When a Cr_{Al} center in zinc-blende aluminum monophosphide (F4̄3m) (defect charge +1, spin moment 2 μB, concentration 1·10²⁰ cm⁻³, neglecting scattering by free electrons and holes) is calculated with r²SCAN + T-matrix and Boltzmann transport (remark: this method missed its lab check on dopants that give free carriers; the defect's scattering is probably a little low; leaves out scattering by the defect's spin or reorientation), the kL (T = 200 K) is 101 W/(m·K), the kL (T = 400 K) is 51.1 W/(m·K) and the kL (T = 600 K) is 34.5 W/(m·K). We ran HSE06 (partly with r²SCAN force constants) + T-matrix and Boltzmann transport on an As_{O} center in monoclinic hafnium(IV) oxide (3-fold O site, q = +5, relaxed to an off-site As_i–V_O-like geometry, no phonon–carrier scattering, defect density 1e20 cm⁻³, isotropic average) (remark: the same calculation in r2SCAN missed its lab check on dopants that give free carriers; the defect's scattering is probably a little low; the host's anharmonic force constants fit less well than usual) and found that its kL (T = 200 K) is 11.5 W/(m·K), its kL (T = 400 K) is 6.88 W/(m·K) and its kL (T = 600 K) is 5.12 W/(m·K). When an Oᵢ center in cubic aluminium antimonide (defect conc. 1E20/cm³, charge 0) is calculated with PBEsol (partly with r²SCAN force constants) + T-matrix and Boltzmann transport (remark: the same calculation in r2SCAN missed its lab check; from a small supercell, whose images affect the defect strongly; rough, as an atom is too loosely held to be harmonic), the kL (T = 200 K) is 30.7 W/(m·K), the kL (T = 400 K) is 17.4 W/(m·K) and the kL (T = 600 K) is 11.9 W/(m·K). When a Pd_{Mg} center in rock-salt magnesium monoxide (1E20 defects/cc, defect charge +2, free-carrier scattering off) is calculated with PBEsol (partly with r²SCAN force constants) + T-matrix and Boltzmann transport (remark: the same calculation in r2SCAN missed its lab check on dopants that give free carriers; the defect's scattering is probably a little low), the kL (T = 200 K) is 56.1 W/(m·K), the kL (T = 400 K) is 30.7 W/(m·K) and the kL (T = 600 K) is 20.5 W/(m·K). We ran HSE06 (partly with r²SCAN force constants) + T-matrix and Boltzmann transport on an Alᵢ center in zinc-blende indium monoarsenide (F4̄3m) (1E20 defects/cc, defect charge +3, free-carrier scattering off) (remark: the same calculation in r2SCAN missed its lab check on dopants that give free carriers; the defect's scattering is probably a little low) and found that its kL (T = 200 K) is 21.1 W/(m·K), its kL (T = 400 K) is 11.6 W/(m·K) and its kL (T = 600 K) is 7.91 W/(m·K). When a Znᵢ center in corundum-type gallium sesquioxide (charge state +2, free-carrier scattering neglected, defect concentration 1 × 10²⁰ cm⁻³, directionally averaged) is calculated with PBEsol (partly with r²SCAN force constants) + T-matrix and Boltzmann transport (remark: the same calculation in r2SCAN missed its lab check on dopants that give free carriers; the defect's scattering is probably a little low), the kL (T = 200 K) is 18.5 W/(m·K), the kL (T = 400 K) is 9.24 W/(m·K) and the kL (T = 600 K) is 6.36 W/(m·K). We ran PBEsol (partly with r²SCAN force constants) + T-matrix and Boltzmann transport on a Gd_{C} center in 4H-carborundum (4H structure, Gd displaced from the quasi-cubic C site on relaxation, defect charge +2, 1 unpaired spin, no electron-phonon scattering, defect density 1e20 cm^-3, orientationally averaged) (remark: the same calculation in r2SCAN missed its lab check on dopants that give free carriers; the defect's scattering is probably a little low; leaves out scattering by the defect's spin or reorientation; may not be converged in the phonon mesh; from a small supercell, whose images affect the defect strongly; rough, as its distortion may be an artifact of one k-point) and found that its kL (T = 200 K) is 100 W/(m·K), its kL (T = 400 K) is 65.3 W/(m·K) and its kL (T = 600 K) is 52.1 W/(m·K). We ran r²SCAN + T-matrix and Boltzmann transport on an As_{O} center in bixbyite diindium trioxide (defect charge +3, off-center As resembling an interstitial next to a vacancy, scattering by free carriers excluded, 1e20 defects per cm³) (remark: this method missed its lab check on dopants that give free carriers; the defect's scattering is probably a little low) and found that its kL (T = 200 K) is 10.4 W/(m·K), its kL (T = 400 K) is 6.18 W/(m·K) and its kL (T = 600 K) is 4.64 W/(m·K). We ran r²SCAN + T-matrix and Boltzmann transport on a Ruᵢ center in wurtzite aluminium nitride (charge state +2, free-carrier scattering neglected, defect concentration 1 × 10²⁰ cm⁻³, directionally averaged) (remark: this method missed its lab check on dopants that give free carriers; the defect's scattering is probably a little low) and found that its kL (T = 200 K) is 160 W/(m·K), its kL (T = 400 K) is 95.1 W/(m·K) and its kL (T = 600 K) is 71.1 W/(m·K). We ran r²SCAN + T-matrix and Boltzmann transport on Ag on Zn's site in ZnInGaO4 (R3m) (ordered model, charge +1, no free-carrier scattering, 1e20 defects/cm³, averaged over directions) (remark: this method missed its lab check on dopants that give free carriers; the defect's scattering is probably a little low; the real, disordered material conducts heat much less well) and found that its kL (T = 200 K) is 29.0 W/(m·K), its kL (T = 400 K) is 13.5 W/(m·K) and its kL (T = 600 K) is 8.92 W/(m·K). We ran r²SCAN + T-matrix and Boltzmann transport on a Hᵢ center in cubic zinc telluride (1E20 defects/cc, defect charge -1, free-carrier scattering off) (remark: this method missed its lab check on dopants that give free carriers; the defect's scattering is probably a little low; rough, as an atom is too loosely held to be harmonic) and found that its kL (T = 200 K) is 9.26 W/(m·K), its kL (T = 400 K) is 5.80 W/(m·K) and its kL (T = 600 K) is 4.19 W/(m·K). When a Taᵢ center in wurtzite gallium mononitride (charge state +3, free-carrier scattering neglected, defect concentration 1 × 10²⁰ cm⁻³, directionally averaged) is calculated with r²SCAN + T-matrix and Boltzmann transport (remark: this method missed its lab check on dopants that give free carriers; the defect's scattering is probably a little low), the kL (T = 200 K) is 60.1 W/(m·K), the kL (T = 400 K) is 41.5 W/(m·K) and the kL (T = 600 K) is 33.9 W/(m·K). We ran r²SCAN + T-matrix and Boltzmann transport on a N_{Sb} center in zinc-blende gallium(III) antimonide (defect conc. 1E20/cm³, charge 0) (remark: this method missed its lab check) and found that its kL (T = 200 K) is 31.7 W/(m·K), its kL (T = 400 K) is 17.7 W/(m·K) and its kL (T = 600 K) is 11.9 W/(m·K). We ran HSE06 (partly with r²SCAN force constants) + T-matrix and Boltzmann transport on a Zr_{In} center in wurtzite indium mononitride (charge state +1, free-carrier scattering neglected, defect concentration 1 × 10²⁰ cm⁻³, directionally averaged) (remark: the same calculation in r2SCAN missed its lab check on dopants that give free carriers; the defect's scattering is probably a little low) and found that its kL (T = 200 K) is 144 W/(m·K), its kL (T = 400 K) is 67.6 W/(m·K) and its kL (T = 600 K) is 44.0 W/(m·K).